Relaxed structures from a DFT study of atomic Cl adsorbed on Ni-terminated δ-Ni2Si(100) (axes b < a < c) precovered with 3.8 N(CH3)2 per nm²

They can include metastable forms and reference structures, such as a clean host or a free molecule. Learned potentials proposed many of the starting structures, and made any amorphous part.

A slab (C8ClH24N4Ni48Si24), relaxed in rev-vdW-DF2 with the first 32 atoms held:
109
Lattice="10.2355 0 0 -0.551 10.2207 0 0 0 25" pbc="T T F"
Ni 0.311 1.679 6
Ni 7.85 4.234 6
Ni 5.154 6.789 6
Ni 2.457 9.344 6
Ni 4.737 0.949 6.646
Ni 2.041 3.504 6.646
Ni 9.58 6.059 6.646
Ni 6.883 8.614 6.646
Si 9.008 0.055 6.872
Si 6.311 2.61 6.872
Si 3.615 5.165 6.872
Si 0.918 7.72 6.872
Si 2.542 1.332 7.232
Si -0.155 3.887 7.232
Si 7.384 6.443 7.232
Si 4.687 8.998 7.232
Ni 8.507 2.226 7.459
Ni 5.81 4.782 7.459
Ni 3.114 7.337 7.459
Ni 0.417 9.892 7.459
Ni 6.777 0.401 8.104
Ni 4.081 2.956 8.104
Ni 1.384 5.511 8.104
Ni 8.923 8.067 8.104
Ni 0.762 2.154 8.508
Ni 8.3 4.709 8.508
Ni 5.604 7.264 8.508
Ni 2.907 9.819 8.508
Ni 9.268 0.329 9.154
Ni 6.571 2.884 9.154
Ni 3.874 5.439 9.154
Ni 1.178 7.994 9.154
Si 4.976 1.223 9.29
Si 2.296 3.774 9.341
Si 9.832 6.323 9.344
Si 7.145 8.862 9.293
Si 8.756 2.494 9.721
Si 6.041 5.025 9.782
Si 3.347 7.586 9.776
Si 0.658 10.15 9.761
Ni 0.08 4.138 9.926
Ni 4.946 9.266 9.867
Ni 2.78 1.594 9.957
Ni 7.615 6.667 9.954
Ni 9.345 8.45 10.544
Ni 7.239 0.882 10.558
Ni 4.486 3.459 10.583
Ni 1.773 5.925 10.582
Ni 5.239 6.855 10.996
Ni 0.228 1.743 11.121
Ni 7.874 4.196 11.06
Ni 2.552 9.434 11.057
Ni 4.78 0.947 11.524
Ni 6.892 8.616 11.537
Ni 1.993 3.456 11.578
Ni 9.522 6.018 11.603
Si 8.994 0.034 11.967
Si 6.272 2.607 11.958
Ni 3.127 7.321 12.148
Si 0.88 7.636 12.098
Ni 0.423 9.853 12.113
Si 10.017 3.857 12.239
Si 3.505 5.078 12.158
Si 4.736 9.01 12.176
Si 2.522 1.275 12.323
Ni 5.729 4.772 12.318
Si 7.393 6.521 12.335
Ni 8.411 2.231 12.682
Ni 6.867 0.38 12.958
Ni 4.098 2.882 12.963
Ni 1.334 5.493 13.027
Ni 8.974 8.146 12.969
N 6.614 5.814 13.834
H 5.066 7.255 14.04
N 2.98 1.619 14.086
H 8.058 4.3 14.213
H 1.37 2.968 14.338
H 4.434 0.084 14.35
N 7.699 1.437 14.381
H 9.616 0.543 14.619
H 5.882 2.499 14.743
C 5.743 6.663 14.666
H 2.843 7.193 14.745
C 7.489 5.069 14.752
N 1.383 5.676 14.838
C 3.591 0.537 14.884
C 1.984 2.29 14.938
Cl 9.088 8.071 15.127
H 2.287 9.98 15.107
C 8.809 0.973 15.221
H 8.177 5.772 15.244
C 6.688 1.981 15.291
H 5.137 6.014 15.319
H 6.362 7.339 15.283
H 1.34 1.542 15.432
H -0.07 4.239 15.356
H 6.86 4.592 15.514
C 2.161 6.723 15.467
H 2.499 2.882 15.713
H 3.957 0.954 15.837
H 9.207 1.825 15.807
C 0.531 5.036 15.81
H 8.47 0.197 15.931
H 6.243 1.16 15.882
H 1.491 7.506 15.877
H 7.147 2.681 16.011
H -0.151 5.778 16.27
H 2.755 6.316 16.313
H 1.135 4.602 16.636

A slab (C8ClH24N4Ni48Si24), relaxed in rev-vdW-DF2 with the first 32 atoms held:
109
Lattice="10.2355 0 0 -0.551 10.2207 0 0 0 25" pbc="T T F"
Ni 0.311 1.679 6
Ni 7.85 4.234 6
Ni 5.154 6.789 6
Ni 2.457 9.344 6
Ni 4.737 0.949 6.646
Ni 2.041 3.504 6.646
Ni 9.58 6.059 6.646
Ni 6.883 8.614 6.646
Si 9.008 0.055 6.872
Si 6.311 2.61 6.872
Si 3.615 5.165 6.872
Si 0.918 7.72 6.872
Si 2.542 1.332 7.232
Si -0.155 3.887 7.232
Si 7.384 6.443 7.232
Si 4.687 8.998 7.232
Ni 8.507 2.226 7.459
Ni 5.81 4.782 7.459
Ni 3.114 7.337 7.459
Ni 0.417 9.892 7.459
Ni 6.777 0.401 8.104
Ni 4.081 2.956 8.104
Ni 1.384 5.511 8.104
Ni 8.923 8.067 8.104
Ni 0.762 2.154 8.508
Ni 8.3 4.709 8.508
Ni 5.604 7.264 8.508
Ni 2.907 9.819 8.508
Ni 9.268 0.329 9.154
Ni 6.571 2.884 9.154
Ni 3.874 5.439 9.154
Ni 1.178 7.994 9.154
Si 4.981 1.201 9.28
Si 2.282 3.772 9.317
Si 9.834 6.314 9.319
Si 7.121 8.871 9.279
Si 8.765 2.498 9.744
Si 6.072 5.058 9.72
Si 0.68 10.168 9.719
Si 3.349 7.585 9.815
Ni 2.789 1.598 9.926
Ni 7.635 6.704 9.926
Ni 4.908 9.232 9.941
Ni 0.084 4.14 9.985
Ni 7.181 0.826 10.487
Ni 4.524 3.444 10.536
Ni 9.385 8.536 10.533
Ni 1.811 5.962 10.564
Ni 0.407 1.662 11.094
Ni 7.835 4.328 11.091
Ni 5.195 6.714 11.137
Ni 2.385 9.383 11.132
Ni 4.717 0.908 11.515
Ni 6.839 8.592 11.512
Ni 2.042 3.496 11.571
Ni 9.57 6.063 11.575
Si 8.985 0.025 11.81
Si 6.284 2.584 11.807
Si 3.621 5.099 11.974
Si 0.851 7.724 11.968
Ni 8.489 2.206 12.102
Si 2.542 1.315 12.26
Si 7.367 6.443 12.258
Ni 3.064 7.285 12.344
Si 4.626 8.934 12.314
Si -0.172 3.864 12.39
Ni 5.82 4.707 12.691
Ni 0.358 9.888 12.699
Ni 6.779 0.4 12.87
Ni 4.162 2.933 12.937
Ni 8.885 8.164 12.933
Ni 1.405 5.534 13.012
N 0.259 4.316 14.143
N 5.1 9.433 14.057
H 8.789 0.829 14.272
H 6.943 2.239 14.288
H 4.149 0.693 14.373
H 1.731 2.801 14.401
N 5.333 3.645 14.352
H 8.885 5.683 14.407
H 6.642 7.993 14.368
N 9.546 9.36 14.354
Cl 2.578 6.81 14.562
C 5.773 8.413 14.891
C 4.047 10.056 14.889
C 9.308 0.186 15.003
C 6.376 2.858 15.007
C 1.051 3.418 15.001
H 3.841 4.988 15.03
C 9.543 5.038 15.004
H 5.07 7.601 15.147
H 0.569 7.805 15.05
H 3.261 9.319 15.129
C 4.667 4.396 15.42
C 0.01 8.657 15.433
H 7.095 3.523 15.521
H 9.968 0.831 15.613
H 0.379 2.765 15.583
H 8.932 4.317 15.574
H 1.649 4.019 15.707
H -0.138 5.664 15.722
H 8.005 9.966 15.684
H 5.048 0.186 15.832
H 5.935 2.192 15.77
H 6.118 8.885 15.826
H 5.381 5.079 15.924
H 0.719 9.334 15.952
H 4.279 3.699 16.19
H 9.515 8.301 16.187

A slab (C8ClH24N4Ni48Si24), relaxed in rev-vdW-DF2 with the first 32 atoms held:
109
Lattice="10.2355 0 0 -0.551 10.2207 0 0 0 25" pbc="T T F"
Ni 0.311 1.679 6
Ni 7.85 4.234 6
Ni 5.154 6.789 6
Ni 2.457 9.344 6
Ni 4.737 0.949 6.646
Ni 2.041 3.504 6.646
Ni 9.58 6.059 6.646
Ni 6.883 8.614 6.646
Si 9.008 0.055 6.872
Si 6.311 2.61 6.872
Si 3.615 5.165 6.872
Si 0.918 7.72 6.872
Si 2.542 1.332 7.232
Si -0.155 3.887 7.232
Si 7.384 6.443 7.232
Si 4.687 8.998 7.232
Ni 8.507 2.226 7.459
Ni 5.81 4.782 7.459
Ni 3.114 7.337 7.459
Ni 0.417 9.892 7.459
Ni 6.777 0.401 8.104
Ni 4.081 2.956 8.104
Ni 1.384 5.511 8.104
Ni 8.923 8.067 8.104
Ni 0.762 2.154 8.508
Ni 8.3 4.709 8.508
Ni 5.604 7.264 8.508
Ni 2.907 9.819 8.508
Ni 9.268 0.329 9.154
Ni 6.571 2.884 9.154
Ni 3.874 5.439 9.154
Ni 1.178 7.994 9.154
Si 9.818 6.331 9.182
Si 2.304 3.761 9.325
Si 5.003 1.207 9.352
Si 7.136 8.893 9.39
Si 6.05 5.028 9.749
Si 8.756 2.441 9.798
Ni 0.096 4.138 9.836
Si 3.339 7.594 9.788
Si 0.632 10.155 9.773
Ni 2.815 1.603 9.947
Ni 7.591 6.692 9.885
Ni 4.916 9.225 9.947
Ni 7.165 0.784 10.535
Ni 9.278 8.491 10.55
Ni 4.574 3.424 10.628
Ni 1.797 5.958 10.583
Ni 0.491 1.81 11.017
Ni 5.198 6.786 11.033
Ni 7.769 4.159 11.119
Ni 2.472 9.458 11.065
Ni 9.478 5.965 11.312
Ni 4.706 0.957 11.61
Ni 2.047 3.577 11.589
Ni 6.92 8.552 11.662
Si 0.898 7.797 11.8
Si 3.592 5.164 11.923
Si 6.34 2.533 12.037
Si 10.011 3.851 12.125
Ni 8.615 1.984 12.156
Si 7.33 6.353 12.211
Ni 0.251 9.952 12.199
Ni 3.063 7.313 12.264
Si 4.715 9.03 12.288
Si 2.522 1.345 12.375
Ni 5.746 4.754 12.621
Si 8.332 9.907 12.896
Ni 6.739 0.447 12.964
Ni 0.946 5.714 12.959
Ni 9.13 7.677 12.976
Ni 4.141 3.031 13.106
N 2.854 1.862 14.139
H 1.213 3.211 14.259
Cl 3.892 8.06 14.28
N 5.158 4.158 14.397
H 8.599 4.985 14.421
N -0.2 6.544 14.353
N 7.444 10.141 14.517
H 4.414 0.489 14.555
H 6.88 2.951 14.613
H 3.467 5.401 14.72
H 6.762 8.142 14.686
H 8.826 1.847 14.8
H 1.199 8.082 14.783
C 1.768 2.51 14.895
C 3.548 0.938 15.052
C 9.194 5.603 15.106
C 6.17 3.514 15.23
H 1.074 1.744 15.284
C 4.313 4.97 15.27
C 0.584 7.343 15.31
C 7.059 8.978 15.33
H 2.865 0.136 15.387
C 8.489 0.986 15.398
H 2.189 3.067 15.748
H 9.815 4.935 15.738
H 4.894 5.798 15.718
H 6.726 4.272 15.816
H 8.502 6.15 15.777
H 3.893 1.496 15.939
H 1.251 6.698 15.918
H 9.34 0.618 16.002
H 5.702 2.816 15.954
H -0.09 7.876 16.01
H 7.905 8.661 15.969
H 6.207 9.238 15.982
H 7.697 1.316 16.09
H 3.92 4.35 16.101

A slab (C8ClH24N4Ni48Si24), relaxed in rev-vdW-DF2 with the first 32 atoms held:
109
Lattice="10.2355 0 0 -0.551 10.2207 0 0 0 25" pbc="T T F"
Ni 0.311 1.679 6
Ni 7.85 4.234 6
Ni 5.154 6.789 6
Ni 2.457 9.344 6
Ni 4.737 0.949 6.646
Ni 2.041 3.504 6.646
Ni 9.58 6.059 6.646
Ni 6.883 8.614 6.646
Si 9.008 0.055 6.872
Si 6.311 2.61 6.872
Si 3.615 5.165 6.872
Si 0.918 7.72 6.872
Si 2.542 1.332 7.232
Si -0.155 3.887 7.232
Si 7.384 6.443 7.232
Si 4.687 8.998 7.232
Ni 8.507 2.226 7.459
Ni 5.81 4.782 7.459
Ni 3.114 7.337 7.459
Ni 0.417 9.892 7.459
Ni 6.777 0.401 8.104
Ni 4.081 2.956 8.104
Ni 1.384 5.511 8.104
Ni 8.923 8.067 8.104
Ni 0.762 2.154 8.508
Ni 8.3 4.709 8.508
Ni 5.604 7.264 8.508
Ni 2.907 9.819 8.508
Ni 9.268 0.329 9.154
Ni 6.571 2.884 9.154
Ni 3.874 5.439 9.154
Ni 1.178 7.994 9.154
Si 4.985 1.208 9.326
Si 2.296 3.768 9.327
Si 9.838 6.312 9.272
Si 7.114 8.887 9.26
Si 0.673 10.159 9.738
Si 8.747 2.484 9.759
Si 6.053 5.031 9.777
Si 3.342 7.594 9.776
Ni 2.774 1.58 9.935
Ni 0.094 4.139 9.939
Ni 7.638 6.708 9.861
Ni 4.906 9.242 9.951
Ni 7.139 0.864 10.518
Ni 9.38 8.543 10.543
Ni 4.518 3.335 10.568
Ni 1.836 5.96 10.572
Ni 7.955 4.322 11.045
Ni 0.356 1.661 11.097
Ni 5.156 6.856 11.077
Ni 2.396 9.333 11.152
Ni 9.604 6.091 11.509
Ni 6.883 8.604 11.479
Ni 4.685 0.882 11.567
Ni 1.989 3.484 11.569
Si 8.974 0.04 11.87
Si 3.597 5.069 11.931
Si 0.878 7.714 11.987
Si 6.206 2.507 12.146
Ni 8.431 2.205 12.152
Ni 5.838 4.757 12.16
Si 7.407 6.472 12.156
Si 2.494 1.301 12.25
Si 10.007 3.88 12.323
Si 4.64 8.893 12.316
Ni 3.06 7.232 12.432
Ni 0.344 9.886 12.677
Ni 6.802 0.343 12.904
Ni 8.919 8.127 12.94
Ni 4.046 2.944 13.014
Ni 1.325 5.544 13.031
N 0.065 4.352 14.082
N 5.164 9.309 14.054
H 4.071 0.393 14.344
H 8.767 5.81 14.306
H 6.773 7.941 14.34
H 1.451 2.779 14.364
H 5.708 4.766 14.446
N 9.685 9.247 14.362
H 8.687 0.498 14.482
Cl 2.826 6.367 14.602
N 4.32 3.207 14.81
H 1.032 7.907 14.832
C 9.29 5.047 14.896
C 5.878 8.3 14.863
C 4.113 9.888 14.91
C 0.765 3.4 14.952
H 5.212 7.448 15.086
C 8.853 10.179 15.125
C 5.368 4.099 15.26
H 8.555 4.322 15.291
C 0.364 8.619 15.32
H 3.454 9.089 15.294
H 0.033 2.755 15.469
H 10.038 0.704 15.641
H 2.96 1.824 15.65
H 6.254 3.524 15.612
H 1.344 3.956 15.705
H 9.79 5.544 15.744
H 5.137 0.181 15.76
H 6.188 8.763 15.814
H 0.979 9.387 15.832
C 3.711 2.566 15.949
H 8.285 9.635 15.903
H 5.02 4.734 16.1
H -0.208 8.082 16.104
H 4.47 2.06 16.581
H 3.224 3.319 16.603

A slab (C8H24N4Ni48Si24), relaxed in rev-vdW-DF2 with the first 32 atoms held:
108
Lattice="10.2355 0 0 -0.551 10.2207 0 0 0 25" pbc="T T F"
Ni 0.311 1.679 6
Ni 7.85 4.234 6
Ni 5.154 6.789 6
Ni 2.457 9.344 6
Ni 4.737 0.949 6.646
Ni 2.041 3.504 6.646
Ni 9.58 6.059 6.646
Ni 6.883 8.614 6.646
Si 9.008 0.055 6.872
Si 6.311 2.61 6.872
Si 3.615 5.165 6.872
Si 0.918 7.72 6.872
Si 2.542 1.332 7.232
Si -0.155 3.887 7.232
Si 7.384 6.443 7.232
Si 4.687 8.998 7.232
Ni 8.507 2.226 7.459
Ni 5.81 4.782 7.459
Ni 3.114 7.337 7.459
Ni 0.417 9.892 7.459
Ni 6.777 0.401 8.104
Ni 4.081 2.956 8.104
Ni 1.384 5.511 8.104
Ni 8.923 8.067 8.104
Ni 0.762 2.154 8.508
Ni 8.3 4.709 8.508
Ni 5.604 7.264 8.508
Ni 2.907 9.819 8.508
Ni 9.268 0.329 9.154
Ni 6.571 2.884 9.154
Ni 3.874 5.439 9.154
Ni 1.178 7.994 9.154
Si 4.987 1.219 9.339
Si 2.297 3.768 9.338
Si 9.839 6.308 9.266
Si 7.117 8.887 9.266
Si 0.671 10.16 9.727
Si 8.742 2.472 9.772
Si 6.04 5.024 9.791
Si 3.346 7.585 9.772
Ni 2.777 1.581 9.935
Ni 0.082 4.123 9.949
Ni 7.634 6.706 9.853
Ni 4.91 9.247 9.949
Ni 7.148 0.856 10.525
Ni 1.818 5.906 10.525
Ni 9.383 8.553 10.55
Ni 4.48 3.377 10.601
Ni 0.36 1.624 11.116
Ni 7.929 4.308 11.059
Ni 5.223 6.872 11.059
Ni 2.4 9.39 11.115
Ni 9.58 6.088 11.488
Ni 6.912 8.616 11.488
Ni 4.701 0.899 11.577
Ni 1.993 3.465 11.576
Si 8.988 0.031 11.964
Si 0.895 7.699 11.963
Ni 8.436 2.198 12.172
Si 6.214 2.53 12.173
Ni 5.806 4.777 12.183
Si 3.54 5.064 12.17
Si 7.409 6.469 12.155
Ni 3.088 7.265 12.172
Si 2.509 1.298 12.257
Si 9.999 3.865 12.313
Si 4.67 8.915 12.314
Ni 0.385 9.858 12.704
Ni 6.81 0.352 12.917
Ni 1.334 5.542 12.917
Ni 8.95 8.096 12.944
Ni 4.053 2.928 13.07
N 0.119 4.391 14.064
N 5.176 9.299 14.064
H 8.858 5.883 14.325
H 6.745 7.882 14.325
H 4.085 0.383 14.353
H 1.51 2.82 14.352
N -0.366 9.064 14.389
H 5.714 4.709 14.548
H 8.919 0.33 14.671
H 1.198 7.643 14.669
N 4.288 3.183 14.883
C 0.756 3.377 14.919
C 9.296 5.034 14.864
C 5.876 8.277 14.865
C 4.131 9.882 14.919
H 8.499 4.307 15.106
H 5.191 7.444 15.111
H -0.004 2.676 15.31
C 0.574 8.34 15.25
H 3.472 9.086 15.312
C 9.098 9.964 15.251
C 5.218 4.176 15.376
H 2.944 1.753 15.669
H 5.155 0.18 15.767
H 0.086 0.445 15.783
H 1.248 3.877 15.768
H 9.733 5.404 15.807
H 6.225 8.735 15.806
H 1.239 9.049 15.781
C 3.662 2.515 15.997
H 6.008 3.709 16.005
H 4.701 4.931 16.009
H 0.026 7.762 16.019
H 8.55 9.385 16.02
H 4.419 2.026 16.646
H 3.13 3.24 16.649
